Calculated properties

Task: estimate the r²SCAN-D4/SMD//B3LYP-D4 result for the Si(NHSiH3)2(OH)-NHSiH3 + H2O reaction in aqueous solution (H2PO4⁻-assisted Si–N cleavage, silicon nitride cluster model) (3 added explicit waters, c(etchant) = 1 mol/L, along the associative path) (remark: this method missed its lab check; the change with temperature is unreliable; ωB97M-V's Si-N barriers are far below those from measured etch rates).
Answer: log10 of the Eyring rate constant per bond (s⁻¹) at 80 °C and 1 M etchant 0.6 and log10 of the Eyring rate constant per bond (s⁻¹) at 160 °C and 1 M etchant 1.0

Task: estimate the r²SCAN-D4/SMD//B3LYP-D4 result for Si–O bond cleavage in SiH(OH)2–OSiH3 (hydrogen silsesquioxane cluster model) by F⁻ in aqueous solution (3 added explicit waters, c(etchant) = 1 mol/L, along the associative path) (remark: this method missed its lab check; the change with temperature is unreliable).
Answer: log10 of the Eyring rate constant per bond (s⁻¹) at 80 °C and 1 M etchant 4.9

Task: estimate the PBE0-D3(BJ)/SMD//B3LYP-D4 result for F⁻-induced Ge–Si bond scission in the SiGe model cluster GeH(GeH3)2-SiH3 in water (explicit solvation by 3 extra waters, 1 molar etchant, direct channel, not via an adduct) (remark: this method missed its lab check; the change with temperature is unreliable; ωB97M-V's barriers for Ge and SiGe are far above those from measured etch rates).
Answer: log10 of the Eyring rate constant per bond (s⁻¹) at 80 °C and 1 M etchant -15.4

Task: estimate the r²SCAN-D4/SMD//B3LYP-D4 result for the wet-chemical oxidation of the germanium–tin bond in GeF3–SnH3 (GeSn cluster model) by aqueous peracetic acid (with 3 extra water molecules treated explicitly, 1 mol L⁻¹ etchant, oxidation via a multistep mechanism) (remark: this method missed its lab check; the change with temperature is unreliable).
Answer: log10 of the Eyring rate constant per bond (s⁻¹) at 80 °C and 1 M etchant 1.3

Task: estimate the PBE0-D3(BJ)/SMD//B3LYP-D4 result for the aqueous cleavage of the Si-O bond of Si(OSiH3)(OH)2-OSiH3 (a cluster model of SiO2) by water (helped by acetic acid) (3 further explicit waters, etchant at 1 mol/L, associative path) (remark: this method missed its lab check; the change with temperature is unreliable).
Answer: log10 of the Eyring rate constant per bond (s⁻¹) at 80 °C and 1 M etchant -0.1

Q: What does LC-ωPBE-D3(BJ)/SMD//B3LYP-D4 give for HF2⁻-mediated Si–O bond scission in the SiO2 model cluster Si(OSiH3)2F-OSiH3 in water (3 added explicit waters, c(etchant) = 1 mol/L, along the associative path) (remark: this method missed its lab check; the change with temperature is unreliable; B3LYP-D4 and ωB97M-V disagree, so the saddle may be misplaced)?
A: The log10 of the Eyring rate constant per bond (s⁻¹) at 80 °C and 1 M etchant is 3.0.

Task: estimate the LC-ωPBE-D3(BJ)/SMD//B3LYP-D4 result for the aqueous cleavage of the B-O bond of B(OH)2-OSi(OH)3 (a cluster model of borosilicate glass) by F⁻ with NH4⁺ (associative reaction path, 1 M etchant as a preformed complex, 3 added explicit waters) (remark: this method missed its lab check; the change with temperature is unreliable).
Answer: log10 of the pseudo-first-order Eyring rate constant per bond in s⁻¹ at 80 °C and 1 mol/L preassociated etchant 1.4

Q: What does r²SCAN-D4/SMD//B3LYP-D4 give for the reaction in which Cl2 in water oxidizes the gallium–phosphorus bond of the GaP model cluster Ga(OH)2(H2O)-PH2 (with 3 extra water molecules treated explicitly, 1 mol L⁻¹ etchant, oxidation via a multistep mechanism) (remark: this method missed its lab check; the change with temperature is unreliable; rough, as its top isn't a saddle; the metal has fewer neighbors than in many solids, so may react far more easily than its film; the metal may hold too few waters; ωB97M-V's barriers on metals are below measured ones)?
A: The log10 of the Eyring rate constant per bond (s⁻¹) at 80 °C and 1 M etchant is 9.6.

Q: What does PBE0-D3(BJ)/SMD//B3LYP-D4 give for Ge-H bond cleavage in Ge(GeH3)2(SiH3)-H (SiGe cluster model) by aqueous HF (explicit solvation by 3 extra waters, 1 molar etchant, direct channel, not via an adduct) (remark: this method missed its lab check; the change with temperature is unreliable; ωB97M-V's barriers for Ge and SiGe are far above those from measured etch rates)?
A: The log10 of the Eyring rate constant per bond (s⁻¹) at 80 °C and 1 M etchant is -9.7.

Task: estimate the LC-ωPBE-D3(BJ)/SMD//B3LYP-D4 result for the aqueous cleavage of the Si-N bond of Si(NH2)2F-NHSiH3 (a cluster model of silicon nitride) by HF with acetic acid (3 further explicit waters, etchant at 1 mol/L, its parts already together, associative path) (remark: this method missed its lab check; the change with temperature is unreliable; probably overstates the barrier, as another protonated group would leave first; ωB97M-V's Si-N barriers are far below those from measured etch rates).
Answer: log10 of the pseudo-first-order Eyring rate constant per bond in s⁻¹ at 80 °C and 1 mol/L preassociated etchant 5.0

Q: What does PBE0-D3(BJ)/SMD//B3LYP-D4 give for the aqueous cleavage of the Si-N bond of Si(NHSiH3)2(NH2)-NHSiH3 (a cluster model of silicon nitride) by OH⁻ (3 further explicit waters, etchant at 1 mol/L, associative path) (remark: this method missed its lab check; the change with temperature is unreliable; ωB97M-V's Si-N barriers are far below those from measured etch rates)?
A: The log10 of the Eyring rate constant per bond (s⁻¹) at 80 °C and 1 M etchant is 2.7.

Q: What does PBE0-D3(BJ)/SMD//B3LYP-D4 give for the bond-cleaving attack of water, assisted by H3PO4, on the Si–O bond of the SiON cluster model Si(NH2)2(OH)-OSiH3 in the aqueous phase (3 added explicit waters, c(etchant) = 1 mol/L, along the associative path) (remark: this method missed its lab check; the change with temperature is unreliable; probably overstates the barrier, as another protonated group would leave first)?
A: The log10 of the Eyring rate constant per bond (s⁻¹) at 80 °C and 1 M etchant is 4.2 and the log10 of the Eyring rate constant per bond (s⁻¹) at 160 °C and 1 M etchant is 5.5.

Q: What does DLPNO-CCSD(T)/CBS//B3LYP-D4 plus ωB97M-V/SMD solvation give for the wet-etch step in which aqueous OH⁻ breaks the Ge-H bond of SiGe (modeled as the cluster GeH(SiH3)(OH)-H) (3 added explicit waters, c(etchant) = 1 mol/L, along the associative path) (remark: this method missed its lab check; the change with temperature is unreliable; rough, as its top isn't a saddle; ωB97M-V's barriers for Ge and SiGe are far above those from measured etch rates)?
A: The log10 of the Eyring rate constant per bond (s⁻¹) at 80 °C and 1 M etchant is -5.4.

Q: What does ωB97M-V/C-PCM//B3LYP-D4 give for Si–Si scission by HF2⁻(aq) at SiH-Si in a Si(111) cluster model (corner site, H-terminated Si10 cage) (3 added explicit waters, c(etchant) = 1 mol/L, along the associative path) (remark: this method missed its lab check; the change with temperature is unreliable; a lower path may exist)?
A: The log10 of the Eyring rate constant per bond (s⁻¹) at 80 °C and 1 M etchant is -6.0.

Task: estimate the LC-ωPBE-D3(BJ)/SMD//B3LYP-D4 result for Si–N bond rupture in the Si(NHSiH3)(OSiH3)(OH)-NHSiH3 cluster model of silicon oxynitride on reaction with H2O in aqueous medium (associative reaction in pure water with 3 more waters included explicitly) (remark: this method missed its lab check; the change with temperature is unreliable; ωB97M-V's Si-N barriers are far below those from measured etch rates).
Answer: log10(k_Eyring/s⁻¹) per bond at 80 °C in pure water -1.4 and log10(k_Eyring/s⁻¹) per bond at 160 °C in pure water -0.7

Q: What does ωB97M-V/C-PCM//B3LYP-D4 give for NH3-assisted hydrolysis of the Hf–O bond in the HfO2 cluster model Hf(OH)3-OHf(OH)3 in aqueous solution (with 3 extra water molecules treated explicitly, 1 mol L⁻¹ etchant, via hydrolysis) (remark: this method missed its lab check; the change with temperature is unreliable; the metal has fewer neighbors than in many solids, so may react far more easily than its film; the metal may hold too few waters; ωB97M-V's barriers on metals are below measured ones; forms with a further bridge, which can be much lower, were left out)?
A: The log10 of the Eyring rate constant per bond (s⁻¹) at 80 °C and 1 M etchant is 2.5.

Task: estimate the DLPNO-CCSD(T)/CBS//B3LYP-D4 plus ωB97M-V/SMD solvation result for the reaction of the SiO2 model cluster SiF3-OSiH3 with two molecules of HF in water that breaks the Si–O bond (associative reaction path, 1 M etchant as a preformed complex, 3 added explicit waters) (remark: this method missed its lab check; the change with temperature is unreliable).
Answer: log10 of the pseudo-first-order Eyring rate constant per bond in s⁻¹ at 80 °C and 1 mol/L preassociated etchant 4.9

Q: What does LC-ωPBE-D3(BJ)/SMD//B3LYP-D4 give for the aqueous cleavage of the Hf-O bond of Hf(OH)3-OTi(OH)3 (a cluster model of doped or mixed HfO2) by HCl (extra explicit H2O: 3, etchant: 1 mol/L, preassociated, pathway: metal binds incoming ligand first) (remark: this method missed its lab check; the change with temperature is unreliable; the metal has fewer neighbors than in many solids, so may react far more easily than its film; the metal may hold too few waters; ωB97M-V's barriers on metals are below measured ones; forms with a further bridge, which can be much lower, were left out)?
A: The log10 of the pseudo-first-order Eyring rate constant per bond in s⁻¹ at 80 °C and 1 mol/L preassociated etchant is 1.1.

Q: What does ωB97M-V/C-PCM//B3LYP-D4 give for the NH3-aided reaction of Si(NHSiH3)3-NH2 (SiN cluster model) with liquid water to break the Si-N bond (3 added explicit waters, c(etchant) = 1 mol/L, along the associative path) (remark: this method missed its lab check; the change with temperature is unreliable; ωB97M-V's Si-N barriers are far below those from measured etch rates)?
A: The log10 of the Eyring rate constant per bond (s⁻¹) at 80 °C and 1 M etchant is -1.0.

Q: What does ωB97M-V/C-PCM//B3LYP-D4 give for aqueous Ge-Ge bond oxidation with H2O2 as the oxidant in the GeH(SiH3)2-GeH3 cluster used to model SiGe (3 extra explicit waters, c(etchant) = 1 mol/L, oxidation in one step) (remark: this method missed its lab check; the change with temperature is unreliable; B3LYP-D4 and ωB97M-V disagree, so the saddle may be misplaced; probably too high, as this functional overestimates saddles with a long O-O bond; ωB97M-V's barriers for Ge and SiGe are far above those from measured etch rates)?
A: The log10 of the Eyring rate constant per bond (s⁻¹) at 80 °C and 1 M etchant is -15.5.

Task: estimate the ωB97M-V/C-PCM//B3LYP-D4 result for the cleavage of the Si–H bond in SiH(SiH3)2-H (Si cluster model) by aqueous OH⁻ (6 added explicit waters, c(etchant) = 1 mol/L, along the associative path) (remark: this method missed its lab check; the change with temperature is unreliable).
Answer: log10 of the Eyring rate constant per bond (s⁻¹) at 80 °C and 1 M etchant 0.6

Q: What does LC-ωPBE-D3(BJ)/SMD//B3LYP-D4 give for aqueous Si-Si bond oxidation with H2O2 as the oxidant in the SiH2(OH)-Si(SiH3)2GeH3 cluster used to model SiGe (with 3 extra water molecules treated explicitly, 1 mol L⁻¹ etchant, oxidation via a multistep mechanism) (remark: this method missed its lab check; the change with temperature is unreliable)?
A: The log10 of the Eyring rate constant per bond (s⁻¹) at 80 °C and 1 M etchant is -4.7.

Task: estimate the ωB97M-V/C-PCM//B3LYP-D4 result for the reaction of NH2OH, via its O atom, with the SiO2 cluster model Si(OSiH3)F2-OSiH3 that breaks the Si–O bond in aqueous solution (3 added explicit waters, c(etchant) = 1 mol/L, along the associative path) (remark: this method missed its lab check; the change with temperature is unreliable).
Answer: log10 of the Eyring rate constant per bond (s⁻¹) at 80 °C and 1 M etchant 1.5

Q: What does ωB97M-V/C-PCM//B3LYP-D4 give for HF attack on a Hf(OH)3-OHf(OH)3 cluster representing HfO2 with Hf–O bond rupture in aqueous medium (3 additional explicit water molecules, 1 M etchant, pathway in which the metal first binds the incoming group) (remark: this method missed its lab check; the change with temperature is unreliable; the metal has fewer neighbors than in many solids, so may react far more easily than its film; the metal may hold too few waters; ωB97M-V's barriers on metals are below measured ones; forms with a further bridge, which can be much lower, were left out)?
A: The log10 of the Eyring rate constant per bond (s⁻¹) at 80 °C and 1 M etchant is 2.4.

Task: estimate the r²SCAN-D4/SMD//B3LYP-D4 result for the aqueous cleavage of the Ge-Ge bond of GeH2(GeH3)-GeH3 (a cluster model of germanium) by NH2O⁻ (3 further explicit waters, etchant at 1 mol/L, direct path with no adduct) (remark: this method missed its lab check; the change with temperature is unreliable; ωB97M-V's barriers for Ge and SiGe are far above those from measured etch rates).
Answer: log10 of the Eyring rate constant per bond (s⁻¹) at 80 °C and 1 M etchant -4.9

Task: estimate the r²SCAN-D4/SMD//B3LYP-D4 result for the aqueous cleavage of the Ge-O bond of GeH2(GeH3)-OH (a cluster model of germanium) by HF2⁻ (3 added explicit waters, c(etchant) = 1 mol/L, along the associative path) (remark: this method missed its lab check; the change with temperature is unreliable; rough, as its top isn't a saddle).
Answer: log10 of the Eyring rate constant per bond (s⁻¹) at 80 °C and 1 M etchant 3.4

Q: What does PBE0-D3(BJ)/SMD//B3LYP-D4 give for aqueous Si–Si hydrolysis of the silicon model cluster Si(SiH3)2(OH)–SiH3 (no further explicit waters, etchant at 1 mol/L, direct path with no adduct) (remark: this method missed its lab check; the change with temperature is unreliable)?
A: The log10(k_Eyring/s⁻¹) per bond at 80 °C in pure water is -10.0 and the log10(k_Eyring/s⁻¹) per bond at 160 °C in pure water is -6.6.

Q: What does DLPNO-CCSD(T)/CBS//B3LYP-D4 plus ωB97M-V/SMD solvation give for the aqueous oxidation of the Si-Si bond of SiH2(SiH3)-SiH3 (a cluster model of silicon) by H2O2 with HCl (3 further explicit waters, etchant at 1 mol/L, its parts already together, one-step oxidation) (remark: this method missed its lab check; the change with temperature is unreliable)?
A: The log10 of the pseudo-first-order Eyring rate constant per bond in s⁻¹ at 80 °C and 1 mol/L preassociated etchant is -8.7.

Task: estimate the r²SCAN-D4/SMD//B3LYP-D4 result for the aqueous cleavage of the Si-Si bond of SiH3-SiH3 (a cluster model of silicon) by F⁻ with NH4⁺ (associative reaction path, 1 M etchant as a preformed complex, 3 added explicit waters) (remark: this method missed its lab check; the change with temperature is unreliable; rough, as its top isn't a saddle).
Answer: log10 of the pseudo-first-order Eyring rate constant per bond in s⁻¹ at 80 °C and 1 mol/L preassociated etchant -3.3

Q: What does LC-ωPBE-D3(BJ)/SMD//B3LYP-D4 give for the aqueous cleavage of the B-F bond of [B(OH)3-F]⁻ by water (helped by HF) (3 further explicit waters, etchant at 1 mol/L, dissociative path) (remark: this method missed its lab check; the change with temperature is unreliable)?
A: The log10 of the Eyring rate constant per bond (s⁻¹) at 80 °C and 1 M etchant is 5.2.

Task: estimate the LC-ωPBE-D3(BJ)/SMD//B3LYP-D4 result for the aqueous oxidation of the Si-Ge bond of SiH-Ge at a corner of a ten-atom cage cut from silicon and capped with H, as on a (111) face, with Si elsewhere (a cluster model of SiGe) by H2O2 (with 3 extra water molecules treated explicitly, 1 mol L⁻¹ etchant, oxidation via a multistep mechanism) (remark: this method missed its lab check; the change with temperature is unreliable; ωB97M-V's barriers for Ge and SiGe are far above those from measured etch rates).
Answer: log10 of the Eyring rate constant per bond (s⁻¹) at 80 °C and 1 M etchant -13.2

Task: estimate the LC-ωPBE-D3(BJ)/SMD//B3LYP-D4 result for Si–C bond cleavage in the SiC or SiCO cluster model Si(CH2SiH3)2F-CH2SiH3 by OH⁻ in aqueous solution (3 added explicit waters, c(etchant) = 1 mol/L, along the associative path) (remark: this method missed its lab check; the change with temperature is unreliable).
Answer: log10 of the Eyring rate constant per bond (s⁻¹) at 80 °C and 1 M etchant -6.4